First-principles data

At the transition-state theory with Eckart tunneling on PW6B95-D3(BJ)//ωB97X-D3(BJ) level, the reaction SiCl4(g) + Si2H6(g) → SiH3SiCl3(g) + SiH3Cl(g) (remark: not checked against measurements) shows a log10 k_HPL at 100 °C (k in cm³/molecule/s) of -48.1, a log10 k_HPL at 200 °C (k in cm³/molecule/s) of -40.9, a log10 k_HPL at 300 °C (k in cm³/molecule/s) of -36.2 and a log10 k_HPL at 400 °C (k in cm³/molecule/s) of -32.8. According to LC-ωPBE, a Ga dangling bond (backed by two As and one O) near the interface of Al2O3 on Ga-terminated GaAs(001) (0.5 Å into the GaAs from interface 2, the lower cation-terminated (001) face of GaAs against Al2O3, total charge 0, reaction: Ga• + H2O → Ga-OH + H) (remark: one path at one site in one model; the released atom ends up bonded, not free; the products have a lower arrangement; not checked against measurements) has a reverse activation energy of 0.88 eV. At the PBEsol level, the band of the twist of CH2 bonded to C and Si (mixed with the rock of CH3 bonded to C; the higher in wavenumber of 2 such; one mode per cell) at the reacting site after the step N-H* + Si(nPr)Cl3 → N-Si(nPr)Cl2* + HCl on β-Si3N4(0001) with 6.0 NH2 and 6.0 NH per nm² (1.5 nm² cell) (remark: not checked against measurements; the product may have lower forms) shows an IR band intensity per simulation cell (electric field along the surface normal) of 1.3 km/mol. According to HSE06 on r2SCAN geometries, an O atom (bonded to 1 In, 1 Ga and 1 Zn; 3.81 Å from the defect) at an O vacancy holding one H (charge -1; as H on metal; the missing O was bonded to 2 In and 1 Zn; nearest metals In at 1.8 Å, In at 1.8 Å, Zn at 2.0 Å, Ga at 3.0 Å and Ga at 3.4 Å) in a-InGaZnO4 cooled at a rate of 3 × 10¹² K/s (remark: such values missed their lab check; a learned potential made the glass; metals trap two of the electrons, and in HSE06 such forms are almost never as stable as charge +1) has a ¹⁷O C_Q of 3.92 MHz. At the r2SCAN level, Ir(Hf) in baddeleyite-type HfO2 (net spin 0 μB at charge -1 and 1 μB at charge -2) (remark: one charge is never the lowest (negative U); this method missed its lab check) shows a (−/2−) level relative to the valence band maximum of 3.87 eV and a (−/2−) level's depth below the conduction band minimum of 0.71 eV. At the transition-state theory on r2SCAN+rVV10 level, the reaction MoO2Cl2 → MoO2Cl* + Cl* at a full inhibitor layer of aniline (bound by aniline → C6H6N* + ½ H2; 2.6 per nm²) on clean (110) surface of molybdenum (1.54 nm² cell, gas at 10 Pa) (remark: not checked against measurements; from a constrained structure, not a true saddle; the adsorbed precursor is ionized, so this holds only at about one per cell; the top may be a constrained point on the way into the layer; with estimated vibrations) shows a log10 of the pre-exponential factor for the reaction from the adsorbed state in s⁻¹ at 400 °C of 11.5 and a log10 of the rate constant from the adsorbed state in s⁻¹ at 400 °C of 4.2. At the r2SCAN level, a Ga atom (bonded to 5 O; to 6 O without the defect; 2.23 Å from the defect) at an O vacancy holding two H (charge +2; as one H on metal and a hydroxyl; the missing O was bonded to 4 Ga; nearest metals Ga at 1.8 Å, Ga at 2.1 Å, Ga at 2.2 Å, Ga at 2.4 Å and Ga at 3.3 Å) in Ga2O3 with an amorphous structure (remark: not checked against measurements; a learned potential made the glass; without the cell's charged background, about 0.2 eV higher per unit of positive charge; with the core hole its sign may differ) shows a Ga 1s binding energy shift in the initial-state approximation, relative to the Ga mean in the pristine film of 0.10 eV and a Ga 1s binding energy shift in the initial-state approximation, relative to the same atom without the defect of 0.61 eV. At the LAK ΔSCF on r2SCAN geometries level, a random atom in amorphous In-Ga-Zn oxide (In:Ga:Zn = 1:1:4) (defect-free) (remark: not checked against measurements; a learned potential made the glass) shows a Ga 2p XPS binding-energy shift from the element's mean in the defect-free film (8-site average) of 0.04 eV, a lowest Ga 2p core-level shift among 8 sites, relative to the mean Ga 2p binding energy of the defect-free film of -0.25 eV, a ΔBE(Ga 2p) relative to the Ga mean in the defect-free film (max of 8 sites) of 0.47 eV, a 1σ spread of the Ga 2p core-level binding-energy shift over 8 sites of 0.23 eV, an In 3d XPS binding-energy shift from the element's mean in the defect-free film (8-site average) of -0.01 eV and a lowest In 3d core-level shift among 8 sites, relative to the mean In 3d binding energy of the defect-free film of -0.34 eV. According to r2SCAN, YHg [Pm-3m, cubic] (r2SCAN structure) has a ballistic-limit conductance per cross-sectional area, current crossing the (001) plane of 0.527 ×10¹⁵ S/m², a ballistic-limit conductance per cross-sectional area, current crossing the (110) plane of 0.604 ×10¹⁵ S/m² and a ballistic-limit conductance per cross-sectional area, current crossing the (111) plane of 0.628 ×10¹⁵ S/m². According to r2SCAN+rVV10, the etch step (*O)SiF3 + PF5(g) → *OPF4 + SiF4(g) (PF5 breaking the last Si-O back bond; once the site has reacted with 2 HF) on a-SiO2 surface with OH coverage of 4.1 nm⁻² (at the Si that starts bonded to F at 1.56, F at 1.57, F at 1.57 and O at 1.60 Å, whose 1.60 Å bond breaks, 1.45 nm² cell) (remark: one patch of a glass that a learned potential made; one site of one small amorphous model; the surface is metastable, as it has a lower form) has an energy of the highest occupied state of the initial slab, referenced to vacuum of -8.19 eV, a vacuum-referenced lowest unoccupied eigenvalue of the slab prior to the step of -1.76 eV and a Δμ_⊥ per cell (initial surface → TS, outward positive) of -0.14 e Å. At the r2SCAN level, Ca_i in amorphous Si4O5N2 (charge 0, mean over cells) (remark: a learned potential made the glass) shows a net spin moment at the migration saddle point of 0 μ_B, a d_NN(Ca) at the migration transition state of 2.25 Å and an elastic strain energy of the glass network at the migration transition state of 7.27 eV. According to r2SCAN with half a core hole, an O atom (of a hydroxyl; neighbours Ga at 1.92 Å (which has 4 O), Zn at 2.04 Å (4 O), In at 2.47 Å (6 O); H at 1.002 Å; 1.0 Å from the defect) at interstitial H (charge +1; as a hydroxyl; nearest metals Zn at 2.2 Å, Ga at 2.4 Å, In at 2.5 Å, In at 2.8 Å and In at 2.9 Å) in amorphous 5:1:3 indium-gallium-zinc oxide (1 eV broadening, energy scale calibrated to ZnO's measured peak) (remark: such values missed their lab check; a learned potential made the glass) has an O K-edge onset energy (σ = 0.25 Mb) of 533.97 eV, a centre of gravity of the oxygen K-edge X-ray absorption spectrum over 528–548 eV of 540.25 eV and an O K-edge absorption peak energy (single peak) of 539.8 eV. According to RPBE, V(Pd) in PdSi [Pnma, orthorhombic] (remark: the same calculation in r2SCAN missed its lab check on diffusion in compounds) has a migration barrier along b of 1.39 eV and a total diffusion barrier along the b axis including defect formation, at stoichiometry and 300 °C of 2.14 eV. According to r2SCAN+rVV10, the 6-cation-layer free-standing (0001) slab of hexagonal wurtzite AlN (P63mc) (2×2 cell, with 4 × (OH⁻ added on the positive face and H⁺ added on the negative face) per 33 Å² cell) (remark: not checked against measurements; includes the effect of the field from its faces' net charge) has an excess normal force per unit width per face along the 6.20 Å cell edge (positive in tension) of 4.78 N/m, a surface excess stress per side of the slab, at right angles to the 6.20 Å cell axis (negative if compressive) of 4.78 N/m and an abs. excess shear stress (per face, along the 6.20 Å cell axis) of 0.00 N/m. At the DLPNO-CCSD(T)/CBS//B3LYP-D4 plus ωB97M-V/SMD solvation level, the reaction SiF(NH2)2(NHSiH3) + H2O2 → SiH3(NH2) + SiF(NH2)2(OOH) in aqueous solution (undissociated molecules at 1 mol/L in pure water, no explicit solvent) (remark: checked against only a few measurements) shows a G(products) − G(reactants) at 25 °C of -17.3 kJ/mol. At the r2SCAN level, Al2O3 [R-3c, rhombohedral] (corundum-type structure, in uniaxial strain normal to (0001), lateral lattice held) (remark: on a k-mesh that may miss the band edges) shows a theoretical E_gap (tensile strain = 0%) of 7.19 eV, a theoretical E_gap (tensile strain = 1.2%) of 7.06 eV, a theoretical E_gap (tensile strain = 3%) of 6.78 eV, a theoretical E_gap (tensile strain = 6%) of 6.28 eV, a theoretical E_gap (tensile strain = 9%) of 5.73 eV and a theoretical E_gap (tensile strain = 12%) of 5.16 eV. According to PBEsol, Cu self-diffusion along the coincidence interface of Cu(111) with W(110) (matched at 10:8 surface cells, rotated by 5.3°, W strained by -0.3% and -2.3%) (remark: the same calculation in r2SCAN missed its lab check; an idealized interface) has an activation enthalpy of diffusion in the [-101] direction, including any defect formation enthalpy of 1.95 eV, an activation enthalpy of diffusion in the [1-21] direction, including any defect formation enthalpy of 1.83 eV and an activation energy difference relative to bulk diffusion, along the easiest direction of -0.24 eV. At the r2SCAN level, A15 Mo3Ir (remark: not checked against measurements; the phonons aren't converged; the lattice has imaginary phonons at 295 K in one or more functionals) shows a product of bulk resistivity and electron mean free path, ρ₀λ, for constant mean free path of 8.97 ×10⁻¹⁶ Ω m². At the r2SCAN+rVV10 level, CF2 adsorbed on bare Pd(111) (coverage 0.95 per nm², intact) shows a minimum C-Pd distance between adsorbate C and surface Pd of 2.00 Å and a maximum adsorption-induced C–F bond length change of 0.040 Å. According to r2SCAN+rVV10, a shorted capacitor of polar (Pca21) Hf0.5Zr0.5O2 (111) between Ru(0001) electrodes (6 cation planes thick, ordered alloy, hcp Ru strained to fit the film, abrupt single-domain model, polarization counted from cubic fluorite, with 1/2 O added and 1/2 H added for each outermost cation at its top interface, polarized toward the top interface, planes counted from the interface that the polarization points away from) (remark: not checked against measurements; the film became distorted at an interface) has a Bader charge averaged over the cations in cation plane 1 of 2.58 e, a Bader charge averaged over the cations in cation plane 2 of 2.67 e, a Bader charge averaged over the cations in cation plane 3 of 2.67 e, a Bader charge averaged over the cations in cation plane 4 of 2.67 e, a Bader charge averaged over the cations in cation plane 5 of 2.67 e and a Bader charge averaged over the cations in cation plane 6 of 2.61 e. At the HSE06-D3(BJ)//r2SCAN+rVV10 level, tetrakis(dimethylamido)hafnium adsorbed on a full inhibitor layer of 3-hexyne (bound by hexyne + H* → C6H11*; 2.7 per nm²) on a-TiO2 with a surface OH coverage of 4.1 per nm² (1.46 nm² cell) (remark: not checked against measurements; one patch of a glass that a learned potential made) shows an energy change on adsorption of the intact molecule (negative if bound) of -0.68 eV. According to RPBE//r2SCAN+rVV10, the etch step *CoCl + *Cl → CoCl2(g) (the Co is an adatom, and takes Cl from the terrace) on Co(0001) bearing 1.2 terrace Cl per nm² (0.84 nm² cell) (remark: not checked against measurements; a higher saddle may lie on the way; the open-shell product is less sure) has a maximum energy climb along the path through desorption, from any state to a later one of 2.14 eV. According to optB88-vdW//rev-vdW-DF2, SiBr2Cl2 on Si-terminated C54-TiSi2(111) (remark: the same calculation in rev-vdW-DF2 missed its lab check) has an adsorption energy E_ads (negative = bound) of -0.56 eV and an energy of formation from HCl(g), SiH4(g), HBr(g) and H2(g) of -3.72 eV. At the PBE0-D3(BJ) on r2SCAN+rVV10 geometries level, the reaction Si-O + H2O → Si-OH + H-O of one molecule with one Si-O bond in amorphous-phase Zn2SiO4 (at one 1.66 Å bond picked as typical, with the attacked Si bonded to 4 O, and the leaving O to 2 Si and 1 Zn at angles of 120° and 121° to the bond) (remark: barely checked against measurements; a learned potential made the glass; other bonds change too; probably about 0.2 eV too low, to judge by coupled cluster on molecules; the search is unsure in glasses with a metal; the highest of 2 saddles; includes a lasting rearrangement of the glass) shows a barrier height ΔE‡ relative to the infinitely separated molecule and glass of 1.47 eV.